We ran HSE06@PBE on a (100) slab of Ga3PAs2 (Pmn21, #31) (d_slab = 7.9 Å) and found that its calculated E_g is 1.73 eV. We ran HSE06 hybrid DFT on Si substituting for Ga in GaAlS3 (R-3) (12.5% Si) and found that its calculated widest band gap in the vicinity of the Fermi level is 1.911 eV, its calculated highest occupied to lowest unoccupied eigenvalue gap is 0.186 eV and its maximum spin magnetic moment on a single atom is 0.197 Bohr magnetons.